{"formula": "Sb substituting for Si at the (211) twin boundary in C11b MoSi2", "case": "solute on the Si site 1.2 Å away from the interface plane, boundary area of 0.85 nm² per solute atom", "xc": "r2SCAN", "remark": "not checked against measurements", "segregation energy from a substitutional site in bulk MoSi2 (negative if bound) [eV]": -0.30}
{"formula": "Mo substituting for Si at the coincidence interface of tetragonal MoSi2(110) with TiN(001)", "case": "substituting for Si 1.2 Å from the interface plane, one antisite atom per 1.06 nm², matched at 6:12 surface cells, rotated by 1.7°, TiN strained by 2.7% and -3.8%", "xc": "r2SCAN", "remark": "not checked against measurements; an idealized interface, with no sites tried inside the TiN", "segregation energy from a substitutional site in bulk MoSi2 (negative if bound) [eV]": -4.14}